DFT results

formula, space group, system, theory, calculated band gap [eV], expt.
Ba4PbTe5, #139, -, HSE12s, 1.88, -
KLaZrSnO6, I-4, -, DFT (PBEsol), 3.75, -
NbPd3Zn2, #123, "(110) surface, 6.0 Å film", HSEsol, 0.00, -
TiRu2Ni3Al4, -, "(110) film, about 8 Å thick, with Si for the outermost Al", HSE06 hybrid DFT, 0.00, -
Ga4Si2SeS, #82, -, DD-RSH-CAM, 1.79, -
B2 thorium monoselenide, -, "(110) surface, 5.1 Å film", HSE06 hybrid DFT, 0.00, "bulk ThSe (Fm-3m): band gap = 0 eV (a metal, no gap)"
Sc2NiIn2Sn4, #65, "(100) surface, 4.2 Å film", HISS, 0.00, -
barium zinc oxysulfide, #29, "(100) surface, 6.2 Å film", vdW-DF3-opt1, 2.10, bulk BaZnOS (orthorhombic): band gap = 3.9 eV
AgIn2PSe2, #119, -, MS1, 0.24, -
Ti2Ru3Sb2, R3m, "(11-20) surface, 4.4 Å film", HSE06 hybrid DFT, 0.59, -
LaRuNAs, P4/nmm, "(100) surface, 8.1 Å film", HSE06 hybrid DFT, 0.00, -
YFePdSi2, #119, -, HSE06 hybrid DFT, 0.00, -